Computed values

formula  case  method  shortest distance from the molecule's S to the surface's Cl [Å]  net Bader charge of the adsorbed molecule [e]
(101)-oriented α-cristobalite SiO2 capped with 4.9 Cl atoms per nm² of surface  butanethiol adsorbed, supercell area of 1.63 nm²  r²SCAN+rVV10  3.44  0.00